HSEsol run on antimony trisulfide (Sb₂S₃), two-dimensional (2D) nanosheet finished: electron affinity = 4.06 eV
PBEsol run on Cl2 In1 S2 Y1, two-dimensional (2D) nanosheet (remark: doubtful) finished: electron affinity = 4.21 eV
HSE06@PBE run on ordered W₀.₅Mo₀.₅S₂, two-dimensional (2D) nanosheet finished: electron affinity = 3.74 eV
r2SCAN run on Pt1 S1 Se1, two-dimensional (2D) nanosheet finished: electron affinity = 4.47 eV
revPBE+D3(BJ) run on Bi2 La2 O2 S1 Se3, two-dimensional (2D) nanosheet (remark: doubtful) finished: electron affinity = 4.35 eV
MS2 run on tin monoxide (SnO), two-dimensional (2D) nanosheet, -1.5% uniaxial strain along a shortest lattice vector finished: electron affinity = 2.58 eV
optB88-vdW run on SnHfS4, sheet, on the lattice of SnPtS4 finished: electron affinity = 6.26 eV
PBEsol run on ordered GeS₀.₅Se₀.₅, two-dimensional (2D) nanosheet finished: electron affinity = 3.39 eV